Calculated properties

Cl interstitial in an amorphous In-Ga mixed oxide (In:Ga = 1:2 by moles of metal) (Fermi energy at E$_C$, chemical potential set by ½Cl$_2$) was studied in DD-PBE0 (remark: a learned potential made the glass; not checked against measurements), where its site-to-site standard deviation of the formation energy in charge state -1 equals 0.13 eV.
oxygen vacancy in amorphous In–Zn–O (In:Zn = 5:1) (Fermi energy at E$_C$, chemical potential set by ½O$_2$) was studied in hybrid DFT (HSE06) (remark: a learned potential made the glass; not checked against measurements), where its site-to-site standard deviation of the formation energy in charge state +2 equals 0.60 eV.
Within hybrid DFT (HSE06), H_O (one H on an O site) in amorphous In-Ga-Sn oxide with In:Ga:Sn = 1:1:1 (E$_F$ = E$_{CBM}$, μ referenced to ½O$_2$ and ½H$_2$) (remark: a learned potential made the glass; not checked against measurements; some of its traps are shallow in r2SCAN, and may ionise in a larger cell; at some sites another trap is over 1 eV lower) is found to have a site-to-site standard deviation of the formation energy in charge state -1 of 0.55 eV.
H interstitial in an amorphous In-Al mixed oxide (In:Al = 2:1 by moles of metal) (Fermi energy at E$_C$, chemical potential set by ½H$_2$) was studied in HISS (remark: a learned potential made the glass; not checked against measurements), where its site-to-site standard deviation of the formation energy in charge state +1 equals 0.17 eV and its σ(E$_{form}$) over sites (q = -1, hydride only at q = -1) equals 0.29 eV.
Within DFT (r2SCAN), Cl_O in amorphous In-Ga-Zn-O (In:Ga:Zn = 1:4:1) (E$_F$ = E$_{CBM}$, μ referenced to ½Cl$_2$ and ½O$_2$) (remark: a learned potential made the glass; not checked against measurements; some of its traps are shallow in r2SCAN, and may ionise in a larger cell) is found to have a site-to-site standard deviation of the formation energy in charge state -1 of 0.23 eV.
Within hybrid DFT (HSE06), the Cl dopant at the O site of amorphous In-Ga-O with cation ratio In:Ga = 3:1 (E$_F$ = E$_{CBM}$, μ referenced to ½Cl$_2$ and ½O$_2$) (remark: a learned potential made the glass; not checked against measurements; some sites trap no further electrons) is found to have a site-to-site standard deviation of the formation energy in charge state +1 of 0.30 eV.
Within HISS, H interstitial in 1:1:1 (In:Sn:Zn) amorphous In-Sn-Zn oxide (Fermi energy at E$_C$, chemical potential set by ½H$_2$) (remark: a learned potential made the glass; not checked against measurements; some of its traps are shallow in r2SCAN, and may ionise in a larger cell) is found to have a site-to-site standard deviation of the formation energy in charge state -1 of 0.52 eV.